crystal  symmetry  case  method  isotropic average of the lattice thermal conductivity tensor at 300 K [W m⁻¹ K⁻¹]  κ$_L$ (⊥ c, 300 K) [W m⁻¹ K⁻¹]  phonon thermal conductivity along the c-axis at 300 K [W m⁻¹ K⁻¹]  orientation-averaged phonon thermal conductivity at 300 K for isotopically pure material [W m⁻¹ K⁻¹]
tetragonal PtS  -  at 6 GPa  PET-OMat-S (machine-learned potential)  60.24  59.19  62.34  62.90
GaNaO$_2$  I$\bar{4}$2d  -  r2SCAN  7.015  7.006  7.032  7.032